DFT results

orthorhombic Cs2NaLuBi2 in Ibam by r2SCAN+rVV10 shifted to the HSE06 gap -> calculated excess of the optical onset over the energy gap 0.72 eV, direct-transition absorption onset at α = 10 × 10⁴ cm⁻¹ 2.22 eV, photovoltaic efficiency limit of a 0.5 μm film from direct optical transitions 15.3 %
monoclinic La4Cu2Sn5 in C2/m by r²SCAN -> maximum ρλ over the transport axes 113 ×10⁻¹⁶ Ω m²
monoclinic C22H14BrN3 in Cc by r2SCAN+rVV10 shifted to the HSE06 gap -> principal refractive index at 589 nm (24° from a) 1.65, index of refraction for b-polarized light (589 nm) 2.03, n (λ = 589 nm, E at 59° to c) 2.31
tetragonal Fe2Ni5Zn in I4/mmm by r²SCAN (remark: metallic, and in good metals electrons carry most of the heat) -> B/G ratio 2.35, longitudinal elastic wave velocity (v_l) 5.80 km s⁻¹, shear wave velocity 3.02 km s⁻¹, average sound speed v_avg 3.38 km s⁻¹, Debye characteristic temperature 452 K, minimum lattice thermal conductivity 1.3 W/mK
tetragonal LaNiPdP2 in P4/nmm by r²SCAN -> centre of gravity of the occupied Pd 4d states with respect to the Fermi energy -3.46 eV, per-atom electron population of the occupied P(3p) states 3.6, centre of gravity of the occupied P 3p states with respect to the Fermi energy -4.11 eV
monoclinic Sc3MgO in Cm by r²SCAN -> formation energy from the elements -1.24 eV atom⁻¹
HfNiGa in P-62c by r²SCAN -> maximum ρλ over the transport axes 143 ×10⁻¹⁶ Ω m²
orthorhombic Sr2BiTe in Cmcm by r2SCAN+rVV10 -> shortest Sr–Te bond length 3.28 Å, shortest Sr–Bi bond length 3.37 Å
tetragonal Pt9Ga2Sn in P4/mmm by r²SCAN -> per-atom electron population of the occupied Pt(5d) states 9.0, centre of gravity of the occupied Pt 5d states with respect to the Fermi energy -3.42 eV, per-atom electron population of the occupied Ga(4s) states 1.3, centre of gravity of the occupied Ga 4s states with respect to the Fermi energy -6.70 eV, per-atom electron population of the occupied Ga(4p) states 2.1, centre of gravity of the occupied Ga 4p states with respect to the Fermi energy -4.96 eV
tetragonal YPd6Ge in P4/mmm by r²SCAN -> shortest Pd–Ge bond length 2.71 Å, Pd–Pd nearest-neighbor distance 2.71 Å, shortest Y–Pd bond length 2.86 Å
orthorhombic RbEuMnO3 in Cmcm by r2SCAN+U -> Bader partial charge averaged over Rb sites 0.84 e, Bader partial charge averaged over Eu sites 1.92 e, Bader partial charge averaged over Mn sites 1.38 e, Bader partial charge averaged over O sites -1.38 e
rhombohedral K3NaCe3S8 in R-3m by HSE06 -> calculated band gap 1.95 eV
monoclinic GdScCl6 in C2 by r2SCAN+rVV10 -> energy above the hull (EAH) 37 meV/atom, cohesive energy 4.61 eV atom⁻¹, theoretical density 3.06 g/cm3
triclinic Co2FeV3(PO4)6 in P1 by r2SCAN+U shifted to the HSE06 gap -> calculated excess of the optical onset over the energy gap 0.02 eV, direct-transition absorption onset at α = 10 × 10⁴ cm⁻¹ 1.59 eV, direct-transition absorption coefficient α(589 nm) 0.80 per μm, photovoltaic efficiency limit of a 0.5 μm film from direct optical transitions 19.0 %
orthorhombic La2AuAlSe5 in Cmc21 by r2SCAN+rVV10 -> EFG V_zz (Al) -0.74 ×10²¹ V/m², EFG asymmetry parameter η at the Al site 0.24, magnitude of the Al quadrupole coupling constant 2.64 MHz, highest zero-field quadrupole resonance frequency of the Al nuclei 0.783 MHz
tetragonal LaAuSb2 in P4/nmm by r2SCAN+rVV10 -> mean La Bader volume 22.4 Å3, mean Au Bader volume 22.4 Å3, mean Sb Bader volume 29.7 Å3